- SrHfSe₃ [Amm2, No. 38]: PET-MAD-S 1.6 (machine-learned potential) formation energy -1.7 eV/atom
- Mn₂Cu₂N [P4/mmm, No. 123]: DFT (PBEsol) (remark: doubtful) formation energy 0.2 eV/atom
- HfSnPt₂Se₈ [C2/m, No. 12]: MS1 (remark: doubtful: it includes the strain energy of another functional's geometry) formation energy -0.6 eV/atom
- Pb₃Cd₃SSe₅ [P3m1, No. 156]: r2SCAN meta-GGA formation energy -0.6 eV/atom
- Hf₂TaNiSi₄ [Pmm2, No. 25]: MS-PBEl (remark: doubtful: it includes the strain energy of another functional's geometry) formation energy -0.3 eV/atom
- CrTe2F [R-3m]: DFT (PBEsol) formation energy -0.5 eV/atom
- TiZn₇ [Fm-3m, No. 225]: PET-OMAD-S (machine-learned potential) formation energy -0.1 eV/atom
- Ba₃Tl₂O₆ [I4/mmm, No. 139]: SevenNet-0 (machine-learned potential) formation energy -1.8 eV/atom
- YZr₂N₃ [I4/mmm, No. 139]: PET-OMAD-S (machine-learned potential) formation energy -1.9 eV/atom
- CoPt₆Ni₅ [Immm, No. 71]: r2SCAN meta-GGA formation energy -0.1 eV/atom
- Pd₂C [I4/mcm, No. 140]: r2SCAN meta-GGA (remark: doubtful) formation energy 0.9 eV/atom
- Rh₄NiPtAl₆ [P4/mmm, No. 123]: r2SCAN meta-GGA (remark: doubtful: it includes the strain energy of another functional's geometry) formation energy -1.0 eV/atom
- Ir2AgRh3Ni2Al8 [Amm2]: MACE-MPA-0 (machine-learned potential) formation energy -0.8 eV/atom
- ZrMo₂Se₈ [P-3m1, No. 164]: TPSS (remark: doubtful: it includes the strain energy of another functional's geometry) formation energy -0.3 eV/atom
- Mg₃MnO₄ [Pmmm, No. 47]: DFT-LDA formation energy -2.6 eV/atom
- Fe₃Cu [P6₃/mmc, No. 194]: HSE06 hybrid DFT (remark: doubtful: it includes the strain energy of another functional's geometry) formation energy 0.3 eV/atom
- LiCdCl₃ [C2/m, No. 12]: rev-vdW-DF2 formation energy -1.5 eV/atom
- 2H delafossite YCuO₂: RPA@r2SCAN formation energy -2.7 eV/atom
- Ca2GeO4 [P21/c]: SevenNet-0 (machine-learned potential) formation energy -2.6 eV/atom
- CrPt₃As₂ [Ibam, No. 72]: DFT (PBEsol) (remark: not the ground state) formation energy -0.1 eV/atom
- NaAg₂PCl₆ [R3, No. 146]: SevenNet-0+D3(BJ) (machine-learned potential) formation energy -0.9 eV/atom
- NbWMoS₆ [P3m1, No. 156]: rVV10 formation energy -1.0 eV/atom
- Ga₂AlSb₃ [Cm, No. 8]: PBEsol+D3 (remark: doubtful: it includes the strain energy of another functional's geometry) formation energy -0.1 eV/atom
- ordered Ba₀.₅Sr₀.₅MgAg [Cmcm, No. 63]: LAK (remark: doubtful: it includes the strain energy of another functional's geometry) formation energy -0.1 eV/atom
- CsPbBr3 [Amm2]: r2SCAN meta-GGA (remark: doubtful: it includes the strain energy of another functional's geometry) formation energy -1.6 eV/atom
- CdPd₂Ag [Fm-3m, No. 225]: PET-OMat-S (machine-learned potential) formation energy -0.3 eV/atom
- Fe₄Mn₃Ni [Pmmm, No. 47]: DFT (PBEsol) formation energy 0.1 eV/atom
- Nb₂V₂C₃ [C2/m, No. 12]: SCAN+rVV10 (remark: doubtful: it includes the strain energy of another functional's geometry) formation energy -0.7 eV/atom
- CaCu3O4 [Pm-3n]: r2SCAN meta-GGA formation energy -1.4 eV/atom
- Ti₅NbC₃ [P31m, No. 157]: DFT (PBEsol) formation energy -0.6 eV/atom
- Pd4Ag2ZnGa [P4/mmm]: r2SCAN+SOC formation energy -0.4 eV/atom
- Y₃Ni₂Ag₃ [P-62m, No. 189]: MACE-MPA-0 (machine-learned potential) formation energy -0.4 eV/atom